According to PBEsol, a (110)-oriented surface of palladium nickel antimonide PdNiSb (No. 216) (6.2 Å slab) has a density of states within about 0.2 eV of the Fermi level of 0.834 states/eV per atom.

At the HSE06 level, the (11-20) surface of Ba2Pd6GeAs (R-3m) (10.0 Å film) shows a density of states within about 0.2 eV of the Fermi level of 0.228 states/eV per atom.

According to SOGGA, the Pd-Cu-Sn compound Pd₄CuSn (No. 12) has a density of states within about 0.2 eV of the Fermi level of 0.434 states/eV per atom.

At the HSE12s level, the (101̄0) Y₃Sb₂S surface (No. 164) (14.4 Å slab) (remark: doubtful) shows a density of states within about 0.2 eV of the Fermi level of 0.378 states/eV per atom.

According to TM, a (001)-oriented surface of Pd-Cu-Zn compound Pd₃CuZn (No. 63) (8.1 Å slab) has a density of states within about 0.2 eV of the Fermi level of 0.475 states/eV per atom.

At the r²SCAN level, a (100)-oriented surface of Pt-Au-Ag compound Pt₂AuAg₈ (No. 12) (7.0 Å slab) (remark: doubtful) shows a density of states within about 0.2 eV of the Fermi level of 0.314 states/eV per atom.

According to PBEsol, a (100)-oriented surface of yttrium gallium silicide Y₂GaSi₂ (No. 71) (4.0 Å slab) has a density of states within about 0.2 eV of the Fermi level of 0.600 states/eV per atom.

According to HISS, Ti₄InGeC₂ (No. 187) has a density of states within about 0.2 eV of the Fermi level of 0.313 states/eV per atom.

At the r2SCAN+rVV10 level, a (100)-oriented surface of cesium sodium antimonide CsNaSb (No. 139) (10.9 Å slab) shows a density of states within about 0.2 eV of the Fermi level of 0.675 states/eV per atom.

At the HSE06 level, the (110) surface of TiCo2Al3 (P4/mmm) (4.0 Å film) shows a density of states within about 0.2 eV of the Fermi level of 0.252 states/eV per atom and a largest spin moment on one atom of 1.734 μB.

At the r2SCAN+SOC level, a (110)-oriented surface of Mg-Ag-In compound Mg₄AgIn₅ (No. 123) (9.1 Å slab) (remark: doubtful) shows a density of states within about 0.2 eV of the Fermi level of 0.477 states/eV per atom.

According to HSE06, the Ca-Hg compound CaHg₂ (No. 191) has a density of states within about 0.2 eV of the Fermi level of 0.387 states/eV per atom and a mean Fermi velocity of 7.246 10⁵ m/s.

At the r²SCAN level, the La-Zn-Al compound La₃Zn₂Al (No. 123) shows a density of states within about 0.2 eV of the Fermi level of 0.998 states/eV per atom.

At the HSE06 level, a (112̄0)-oriented surface of titanium aluminum carbide Ti₂AlC (No. 160) (4.5 Å slab) shows a density of states within about 0.2 eV of the Fermi level of 0.539 states/eV per atom.

At the MS-PBEl level, a (112̄0)-oriented surface of zirconium oxide Zr₂O (No. 164) (6.5 Å slab) shows a density of states within about 0.2 eV of the Fermi level of 0.715 states/eV per atom.

At the HSE06 level, the vanadium germanide V₅Ge (No. 65) shows a density of states within about 0.2 eV of the Fermi level of 0.533 states/eV per atom.

At the r2SCAN+D3(BJ) level, the (10-10) surface of Hf2AlC MAX phase (P63/mmc) (14.0 Å film) shows a density of states within about 0.2 eV of the Fermi level of 0.424 states/eV per atom.

At the HSE12s level, the (110) surface of Y3Co2Ni (P4/mmm) (9.4 Å film) shows a density of states within about 0.2 eV of the Fermi level of 0.495 states/eV per atom, a spin polarisation near the Fermi level of 27.09 % and a largest spin moment on one atom of 1.935 μB.

According to HSE06, the (111) surface of Cu3Ge (Pm-3m) (14.8 Å film) has a density of states within about 0.2 eV of the Fermi level of 0.246 states/eV per atom.

At the r²SCAN level, the (100) ThRh₂B₂C surface (No. 139) (3.8 Å slab) (remark: doubtful) shows a density of states within about 0.2 eV of the Fermi level of 0.366 states/eV per atom.

At the PBEsol level, the (112̄0) RhTeS₂ surface (No. 166) (7.1 Å slab) shows a density of states within about 0.2 eV of the Fermi level of 0.360 states/eV per atom.

At the r²SCAN level, the Y-Rh-Ga-Sn compound Y₃RhGa₃Sn₂ (No. 189) shows a density of states within about 0.2 eV of the Fermi level of 0.324 states/eV per atom.

At the mBEEF level, the (010) surface of HfRuSi (Pnma) (8.1 Å film) shows a density of states within about 0.2 eV of the Fermi level of 0.682 states/eV per atom.

According to vdW-DF2, a (0001)-oriented surface of Ti-Ni-Zn compound Ti₂Ni₂Zn₃ (No. 166) (12.4 Å slab) has a density of states within about 0.2 eV of the Fermi level of 0.634 states/eV per atom.